DFT results

## ordered Hf0.5Zr0.5N [No. 187]
optB88-vdW results
remark: doubtful: it includes the strain energy of another functional's geometry
ΔE_f: -2.01 eV atom⁻¹